[MACE-MPA-0 (machine-learned potential)] MoPAs (Cmc21), -2.25% biaxial strain in the (001) plane: cell volume per atom = 15.1 A^3/atom
[PBEsol] SiGeO4 (P1, #1): average ε∞ = 2.799, polarization-averaged long-wavelength refractive index = 1.673